Computed values

Within r²SCAN, WCoNi2 (I4/mmm) is found to have a net magnetization of 0.0 μB per atom.

Within r²SCAN+rVV10, LiCa2ICl3F (P-1) is found to have a volume per atom of 29 Å^3/atom.

CdSnBr4 (C2/m) was studied in r²SCAN+rVV10, where its compression modulus equals 18 GPa.

Within r²SCAN, a neutral Ga vacancy in MgRh3Ga2 (P-3m1) is found to have a M_tot(with vacancy) − M_tot(pristine) of 0.00 Bohr magnetons.